Computed values

According to AM05, K2C4N4IBr (C2/m, no. 12) (remark: doubtful) has an electron effective mass m* of 1.37 m₀.
At the DFT-PBEsol level, K6OTe2 (Fm-3m, no. 225) shows an electron effective mass m* of 0.27 m₀.
At the r2SCAN+D4+SOC level, MgAt2 (P42/nmc, no. 137) shows an electron effective mass m* of 0.19 m₀.
At the r2SCAN+D3(BJ) level, InAl2S3 (C2/m, no. 12) shows an electron effective mass m* of 0.65 m₀.
According to r2SCAN+D3(BJ)-ATM, Y2ZnTiO6 (R-3, no. 148) (remark: doubtful) has an electron effective mass m* of 2.83 m₀.
According to DFT-r2SCAN, ScZr2NbO8 (I-4, no. 82) has an electron effective mass m* of 1.75 m₀.
At the MS0 level, Ga2Al2BP5 (R3m, no. 160) shows an electron effective mass m* of 0.26 m₀.
At the DFT-r2SCAN level, ordered Ba0.5Sr0.5O2 (Pmmn, no. 59) (2/2 superlattice) shows an electron effective mass m* of 0.71 m₀.